Calculated properties

1. TaNbAg (P4/nmm): PBEsol in-plane ρ0 × λ (⊥ c) 10.33 10⁻¹⁶ Ω m², (ρλ)_c 12.46 10⁻¹⁶ Ω m², Poisson's ratio (Voigt–Reuss–Hill average) 0.367, longitudinal wave velocity of the polycrystalline aggregate 4.505 km s⁻¹, transverse wave speed cT in a polycrystalline solid 2.066 km s⁻¹, Debye temperature ΘD from the average sound velocity 268.2 K
2. LaCu2Ag3 (P6/mmm): PBEsol in-plane ρ0 × λ (⊥ c) 17.59 10⁻¹⁶ Ω m², (ρλ)_c 7.145 10⁻¹⁶ Ω m², Poisson's ratio (Voigt–Reuss–Hill average) 0.350, longitudinal wave velocity of the polycrystalline aggregate 4.049 km s⁻¹, transverse wave speed cT in a polycrystalline solid 1.946 km s⁻¹, Debye temperature ΘD from the average sound velocity 246.8 K
3. NbWMo₄ (P3m1): PBEsol in-plane ρ0 × λ (⊥ c) 7.225 10⁻¹⁶ Ω m², (ρλ)_c 7.029 10⁻¹⁶ Ω m², Poisson's ratio (Voigt–Reuss–Hill average) 0.303, longitudinal wave velocity of the polycrystalline aggregate 6.118 km s⁻¹, transverse wave speed cT in a polycrystalline solid 3.255 km s⁻¹, Debye temperature ΘD from the average sound velocity 432.4 K
4. PtPd₂ (P3̄m1): PBEsol in-plane ρ0 × λ (⊥ c) 4.255 10⁻¹⁶ Ω m², (ρλ)_c 4.603 10⁻¹⁶ Ω m²
5. TiTaMoRu (P4mm): r2SCAN in-plane ρ0 × λ (⊥ c) 7.783 10⁻¹⁶ Ω m², (ρλ)_c 10.60 10⁻¹⁶ Ω m²
6. NbPd₂ (I4/mmm): PBEsol in-plane ρ0 × λ (⊥ c) 12.83 10⁻¹⁶ Ω m², (ρλ)_c 10.62 10⁻¹⁶ Ω m²
7. WPtCu (P6̄m2): optB88-vdW in-plane ρ0 × λ (⊥ c) 16.09 10⁻¹⁶ Ω m², (ρλ)_c 7.563 10⁻¹⁶ Ω m²
8. BaAuZn₂Si (I4mm): PBEsol in-plane ρ0 × λ (⊥ c) 13.89 10⁻¹⁶ Ω m², (ρλ)_c 15.23 10⁻¹⁶ Ω m², Poisson's ratio (Voigt–Reuss–Hill average) 0.298, longitudinal wave velocity of the polycrystalline aggregate 3.877 km s⁻¹, transverse wave speed cT in a polycrystalline solid 2.081 km s⁻¹, Debye temperature ΘD from the average sound velocity 251.9 K